formula  space group  system  method  DOS within ~0.2 eV of EF [states/eV per atom]
NiTi3  -  (001)-oriented slab, about 8 Å thick  r2SCAN  1.355
Al4NiSc2Ge2  I4/mmm, no. 139  -  r2SCAN  0.325
(110) Ir2WTi3 surface  P4/mmm, no. 123  8.8 Å film  HSE06  0.592
(11-20) CuPt3 surface  R-3m, no. 166  4.1 Å film  HSE06  0.782